Computed values

TiCrCo₁₀ (P1) was studied in DFT (PBEsol) (remark: doubtful), where its mass density equals 8.982 g cm⁻³, its average nearest-neighbor distance equals 2.410 Å, its unit-cell parameter a equals 4.698 Å, its b equals 4.979 Å, its c equals 6.345 Å and its mean nearest-neighbour (NN) distance of chromium for a coordination number of 12 equals 2.475 Å.

Within r2SCAN meta-GGA, Lu₄Te₃S₂O₂ (C2) is found to have a mass density of 7.280 g cm⁻³, an average nearest-neighbor distance of 2.411 Å, a unit-cell parameter a of 6.415 Å, a b of 13.53 Å, a c of 6.399 Å and a cell angle beta (conventional cell) of 104.4 °.